rev-vdW-DF2//r2SCAN+rVV10 gives a restructured amorphous InGaZnO4 surface bearing OH groups following uptake of 1.7 HCl per nm² (1.16 nm² surface cell) (remark: a rebuilt layer, which a real surface needn't reach; one patch of a glass that a learned potential made) a vacuum potential energy step change from the unmodified surface, relative to the deep-slab potential of 0.40 eV. DD-RSH-CAM predicts that substitutional Li on the Si site (Li_Si) in α-quartz silicon(IV) oxide (remark: this charge state isn't settled) has a nearest-neighbour Li–O distance, charge state +3 of 1.93 Å, a Li dopant offset from the lattice site at q = +3 of 2.43 Å, a nearest-neighbour Li–O distance, charge state +2 of 1.72 Å, a Li dopant offset from the lattice site at q = +2 of 2.14 Å, a nearest-neighbour Li–O distance, charge state 0 of 1.72 Å and a Li dopant offset from the lattice site at q = 0 of 1.31 Å.